First-principles data

r2SCAN+U, at the ground state's structure predicts that Sr3Ge2B6O16 [P-1] has an estimated depth of Ce³⁺'s 5d level below the conduction band of 1.30 eV.